{"compound": "reaction SiN(C(CH3)(NCH(CH3)2))(CH(CH3)2)* → iPr-amd* + Si* on Co/Si-terminated CoSi2(110)", "system": "iPr-amd: N,N'-diisopropylacetamidinate", "method": "rev-vdW-DF2", "d(N–Si) at the transition state for the bond being cleaved [Å]": 2.31, "magnitude of the imaginary frequency at the transition state in the rigid-slab approximation [1/cm]": 83, "q_ads(TS), net Bader charge [e]": -0.40, "ΔE_ZPE‡ for the forward reaction [eV]": -0.05}
{"compound": "SiF2N(CH3)2* dissociation to N(CH3)2* and SiF2* on the Si termination of ZrSi2(021) (c < a < b setting)", "method": "rev-vdW-DF2", "d(N–Si) at the transition state for the bond being cleaved [Å]": 2.88, "magnitude of the imaginary frequency at the transition state in the rigid-slab approximation [1/cm]": 116, "q_ads(TS), net Bader charge [e]": -0.91, "ΔE_ZPE‡ for the forward reaction [eV]": -0.05}
{"compound": "SiH3N(CH3)2* → N(CH3)2* + SiH3* on Si-terminated NiSi2(111) with 15.6 preadsorbed Si atoms/nm²", "system": "1.15 nm² cell", "method": "rev-vdW-DF2", "remark": "the surface itself rearranges; the layer rearranges into a lower form than its reference", "d(N–Si) at the transition state for the bond being cleaved [Å]": 2.04, "magnitude of the imaginary frequency at the transition state in the rigid-slab approximation [1/cm]": 257, "q_ads(TS), net Bader charge [e]": -0.33, "ΔE_ZPE‡ for the forward reaction [eV]": -0.04}
{"compound": "SiH3N(CH3)2(ads) → N(CH3)2(ads) + SiH3(ads) on the Si-terminated (110) surface of Mo3Si at a CO precoverage of 3.0 nm⁻²", "system": "1.35 nm² cell", "method": "rev-vdW-DF2", "d(N–Si) at the transition state for the bond being cleaved [Å]": 2.35, "magnitude of the imaginary frequency at the transition state in the rigid-slab approximation [1/cm]": 322, "q_ads(TS), net Bader charge [e]": -0.47, "ΔE_ZPE‡ for the forward reaction [eV]": -0.04}